Computed values

Compound & Space group & Case & Functional & Remark & Result \\
\hline
monoclinic B₂CrV & Cm & - & DFT-PBEsol & - & cell volume per atom 8 Å³/atom \\
CBr2OS & P21/c & - & HSE06+D3(BJ) & - & bulk modulus B0 8 GPa \\
trigonal As₂Ga₂PSb & P3m1 & - & DFT (r2SCAN) & - & crystal density 4.864 g/cm³; nearest-neighbor distance averaged over all atoms 2.477 Å; a 3.953 Å; c 22.31 Å; mean Sb-site bond distance (CN = 4) 2.828 Å \\
Zr3PtS6Se2 & P3m1 & -4.5% biaxial strain in the (0001) plane, other dimensions held & MACE-MPA-0+D3(BJ) (machine-learned potential) & - & strain energy per atom 53.17 meV atom⁻¹; avg. in-plane stress (+ = tension) -9.511 GPa \\
Ta3VO8 & I-42m & - & r²SCAN+D3(BJ)-ATM & - & average DOS within approximately ±0.4 eV of the Fermi level 0.331 states/eV per atom; spin polarization near EF 96.65 %; largest atomic spin magnetic moment 2.063 Bohr magnetons \\
PdPtNi4B2 & Amm2 & - & hybrid DFT (HSE06) & doubtful: it relaxed to a cell whose proportions differ from the given one's by over 8% & cell volume per atom 10 Å³/atom \\
Mn2CrTe6 & C2/m & - & SevenNet-l3i5 (machine-learned potential) & doubtful: it includes the strain energy of another functional's geometry & ΔHf -0.2 eV per atom \\
Cu4InGaAl2S8 & Amm2 & - & DFT (r2SCAN) & - & median optical excitation energy 5.942 eV \\
orthorhombic FO₂Pd & C222₁ & -1.5% biaxial strain parallel to (010) & hybrid DFT (HSE06) & - & computed band-gap energy 0.0 eV \\
tetragonal InSb₂Zn₂ & I4/mmm & - & DFT-PBEsol & - & average DOS within approximately ±0.2 eV of the Fermi level 0.346 states/eV per atom; structural energy difference relative to the P3̄m1 form 37.55 meV atom⁻¹ \\
hexagonal C₂SeSnTi₄ & P6̄m2 & - & RPA@r²SCAN & - & ΔHf -1.0 eV per atom \\
tetragonal CrTiV₂ & P4/mmm & - & DFT-PBEsol & - & average DOS within approximately ±0.2 eV of the Fermi level 1.641 states/eV per atom; average electron speed at the Fermi level 3.493 10⁵ m/s; VRH shear modulus G 37.01 GPa; E_Hill 104.1 GPa; stiffness matrix element C11 245.9 GPa; stiffness matrix element C12 174.5 GPa \\